DFT results

BaBe$_4$PdN$_4$ (space group #124)
functional: a learned potential, which relaxed it where DFT didn't
volume after relaxation with a machine-learning potential only: 13.85 Å^3/atom
E$_{form}$ (relaxed and evaluated with an ML potential): -0.709 eV/atom
energy relative to competing phases after MLIP-only relaxation: 292 meV atom⁻¹

KBa$_2$Al$_2$P$_4$ (space group #15)
functional: a learned potential, which relaxed it where DFT didn't
volume after relaxation with a machine-learning potential only: 26.77 Å^3/atom
E$_{form}$ (relaxed and evaluated with an ML potential): -0.882 eV/atom
energy relative to competing phases after MLIP-only relaxation: 117 meV atom⁻¹

NaO$_3$H$_5$ (space group #8)
functional: a learned potential, which relaxed it where DFT didn't
volume after relaxation with a machine-learning potential only: 9.44 Å^3/atom
E$_{form}$ (relaxed and evaluated with an ML potential): -1.256 eV/atom
energy relative to competing phases after MLIP-only relaxation: 18 meV atom⁻¹

Ti$_2$V$_7$C$_6$ (space group #148)
functional: a learned potential, which relaxed it where DFT didn't
volume after relaxation with a machine-learning potential only: 10.52 Å^3/atom
E$_{form}$ (relaxed and evaluated with an ML potential): -0.554 eV/atom
energy relative to competing phases after MLIP-only relaxation: 68 meV atom⁻¹

Na$_3$WN$_3$ (space group #63)
functional: the learned potential PET-MAD, at its own relaxed structure and not DFT's
volume after relaxation with a machine-learning potential only: 15.67 Å^3/atom
E$_{form}$ (relaxed and evaluated with an ML potential): -0.600 eV/atom
energy relative to competing phases after MLIP-only relaxation: 11 meV atom⁻¹

BaO$_3$H$_6$S (space group #146)
functional: a learned potential, which relaxed it where DFT didn't
volume after relaxation with a machine-learning potential only: 12.23 Å^3/atom
E$_{form}$ (relaxed and evaluated with an ML potential): -1.281 eV/atom
energy relative to competing phases after MLIP-only relaxation: 80 meV atom⁻¹

SrMn$_2$O$_4$ (space group #40)
functional: a learned potential, which relaxed it where DFT didn't
volume after relaxation with a machine-learning potential only: 11.62 Å^3/atom
E$_{form}$ (relaxed and evaluated with an ML potential): -2.403 eV/atom
energy relative to competing phases after MLIP-only relaxation: 34 meV atom⁻¹

WON (space group Pmmn)
functional: the learned potential PET-MAD, at its own relaxed structure and not DFT's
volume after relaxation with a machine-learning potential only: 12.03 Å^3/atom
E$_{form}$ (relaxed and evaluated with an ML potential): -1.043 eV/atom
energy relative to competing phases after MLIP-only relaxation: 266 meV atom⁻¹

KBa$_2$TiO$_4$F (space group #140)
functional: the learned potential PET-MAD, at its own relaxed structure and not DFT's
volume after relaxation with a machine-learning potential only: 17.76 Å^3/atom
E$_{form}$ (relaxed and evaluated with an ML potential): -3.200 eV/atom
energy relative to competing phases after MLIP-only relaxation: 29 meV atom⁻¹

Nb$_4$Sn$_2$C$_3$ (space group #164)
functional: a learned potential, which relaxed it where DFT didn't
volume after relaxation with a machine-learning potential only: 14.34 Å^3/atom
E$_{form}$ (relaxed and evaluated with an ML potential): -0.537 eV/atom
energy relative to competing phases after MLIP-only relaxation: 36 meV atom⁻¹

Li$_4$SnS$_4$ (space group #63)
functional: a learned potential, which relaxed it where DFT didn't
volume after relaxation with a machine-learning potential only: 19.51 Å^3/atom
E$_{form}$ (relaxed and evaluated with an ML potential): -1.242 eV/atom
energy relative to competing phases after MLIP-only relaxation: 7 meV atom⁻¹

ordered Ba$_{0.5}$Sr$_{0.5}$F$_2$ (space group #62)
functional: a learned potential, which relaxed it where DFT didn't
volume after relaxation with a machine-learning potential only: 16.23 Å^3/atom
E$_{form}$ (relaxed and evaluated with an ML potential): -4.170 eV/atom
energy relative to competing phases after MLIP-only relaxation: 62 meV atom⁻¹

NaPdSe (space group #55)
functional: the learned potential PET-MAD, at its own relaxed structure and not DFT's
volume after relaxation with a machine-learning potential only: 21.13 Å^3/atom
E$_{form}$ (relaxed and evaluated with an ML potential): -0.688 eV/atom
energy relative to competing phases after MLIP-only relaxation: 110 meV atom⁻¹

LaMn6GaSn5 (space group R3m)
functional: a learned potential, which relaxed it where DFT didn't
volume after relaxation with a machine-learning potential only: 19.66 Å^3/atom
E$_{form}$ (relaxed and evaluated with an ML potential): -0.137 eV/atom
energy relative to competing phases after MLIP-only relaxation: 110 meV atom⁻¹

RbFeSe2O6 (space group P63mc)
functional: a learned potential, which relaxed it where DFT didn't
volume after relaxation with a machine-learning potential only: 16.88 Å^3/atom
E$_{form}$ (relaxed and evaluated with an ML potential): -1.374 eV/atom
energy relative to competing phases after MLIP-only relaxation: 31 meV atom⁻¹

LaPtAu (space group #51)
functional: a learned potential, which relaxed it where DFT didn't
volume after relaxation with a machine-learning potential only: 22.36 Å^3/atom
E$_{form}$ (relaxed and evaluated with an ML potential): -0.870 eV/atom
energy relative to competing phases after MLIP-only relaxation: 53 meV atom⁻¹

Lu$_2$SeO$_5$ (space group #9)
functional: a learned potential, which relaxed it where DFT didn't
volume after relaxation with a machine-learning potential only: 12.72 Å^3/atom
E$_{form}$ (relaxed and evaluated with an ML potential): -2.820 eV/atom
energy relative to competing phases after MLIP-only relaxation: 97 meV atom⁻¹

Cu$_4$MnO$_5$ (space group #11)
functional: the learned potential PET-OMATPES, at its own relaxed structure and not DFT's
volume after relaxation with a machine-learning potential only: 12.50 Å^3/atom
E$_{form}$ (relaxed and evaluated with an ML potential): -1.004 eV/atom
energy relative to competing phases after MLIP-only relaxation: 65 meV atom⁻¹

CoS$_4$ (space group #6)
functional: the learned potential PET-OMATPES, at its own relaxed structure and not DFT's
volume after relaxation with a machine-learning potential only: 21.98 Å^3/atom
E$_{form}$ (relaxed and evaluated with an ML potential): -0.246 eV/atom
energy relative to competing phases after MLIP-only relaxation: 27 meV atom⁻¹

IrBe$_2$Si (space group #225)
functional: a learned potential, which relaxed it where DFT didn't
volume after relaxation with a machine-learning potential only: 10.46 Å^3/atom
E$_{form}$ (relaxed and evaluated with an ML potential): -0.087 eV/atom
energy relative to competing phases after MLIP-only relaxation: 407 meV atom⁻¹

NaCaN (space group F-43m)
functional: a learned potential, which relaxed it where DFT didn't
volume after relaxation with a machine-learning potential only: 16.35 Å^3/atom
E$_{form}$ (relaxed and evaluated with an ML potential): -0.376 eV/atom
energy relative to competing phases after MLIP-only relaxation: 101 meV atom⁻¹

SrCdSb (space group #12)
functional: a learned potential, which relaxed it where DFT didn't
volume after relaxation with a machine-learning potential only: 28.99 Å^3/atom
E$_{form}$ (relaxed and evaluated with an ML potential): -0.756 eV/atom
energy relative to competing phases after MLIP-only relaxation: 62 meV atom⁻¹

Th$_3$Al$_5$ (space group #43)
functional: the learned potential PET-MAD, at its own relaxed structure and not DFT's
volume after relaxation with a machine-learning potential only: 25.14 Å^3/atom
E$_{form}$ (relaxed and evaluated with an ML potential): -0.310 eV/atom
energy relative to competing phases after MLIP-only relaxation: 132 meV atom⁻¹

Bi2ZnO6 (space group P42/mnm)
functional: the learned potential PET-MAD, at its own relaxed structure and not DFT's
volume after relaxation with a machine-learning potential only: 12.79 Å^3/atom
E$_{form}$ (relaxed and evaluated with an ML potential): -1.053 eV/atom
energy relative to competing phases after MLIP-only relaxation: 51 meV atom⁻¹

Al$_2$Se$_3$ (space group #62)
functional: a learned potential, which relaxed it where DFT didn't
volume after relaxation with a machine-learning potential only: 25.34 Å^3/atom
E$_{form}$ (relaxed and evaluated with an ML potential): -1.030 eV/atom
energy relative to competing phases after MLIP-only relaxation: 32 meV atom⁻¹

CaCuScTe$_2$Se (space group #63)
functional: the learned potential PET-MAD, at its own relaxed structure and not DFT's
volume after relaxation with a machine-learning potential only: 24.70 Å^3/atom
E$_{form}$ (relaxed and evaluated with an ML potential): -1.372 eV/atom
energy relative to competing phases after MLIP-only relaxation: 46 meV atom⁻¹

NaRh$_2$H$_7$ (space group #65)
functional: the learned potential PET-MAD, at its own relaxed structure and not DFT's
volume after relaxation with a machine-learning potential only: 7.91 Å^3/atom
E$_{form}$ (relaxed and evaluated with an ML potential): -0.101 eV/atom
energy relative to competing phases after MLIP-only relaxation: 58 meV atom⁻¹

ScVN$_2$ (space group #160)
functional: a learned potential, which relaxed it where DFT didn't
volume after relaxation with a machine-learning potential only: 9.78 Å^3/atom
E$_{form}$ (relaxed and evaluated with an ML potential): -1.493 eV/atom
energy relative to competing phases after MLIP-only relaxation: 169 meV atom⁻¹

CsSnI$_3$ (space group #62)
functional: a learned potential, which relaxed it where DFT didn't
volume after relaxation with a machine-learning potential only: 46.52 Å^3/atom
E$_{form}$ (relaxed and evaluated with an ML potential): -1.016 eV/atom
energy relative to competing phases after MLIP-only relaxation: 54 meV atom⁻¹

LiBeH$_3$ (space group #204)
functional: the learned potential PET-MAD, at its own relaxed structure and not DFT's
volume after relaxation with a machine-learning potential only: 6.24 Å^3/atom
E$_{form}$ (relaxed and evaluated with an ML potential): -0.155 eV/atom
energy relative to competing phases after MLIP-only relaxation: 124 meV atom⁻¹

PbVO$_3$ (space group #199)
functional: a learned potential, which relaxed it where DFT didn't
volume after relaxation with a machine-learning potential only: 13.64 Å^3/atom
E$_{form}$ (relaxed and evaluated with an ML potential): -1.788 eV/atom
energy relative to competing phases after MLIP-only relaxation: 238 meV atom⁻¹

NaNiV$_2$O$_6$ (space group #71)
functional: the learned potential PET-OMATPES, at its own relaxed structure and not DFT's
volume after relaxation with a machine-learning potential only: 9.57 Å^3/atom
E$_{form}$ (relaxed and evaluated with an ML potential): -2.159 eV/atom
energy relative to competing phases after MLIP-only relaxation: 76 meV atom⁻¹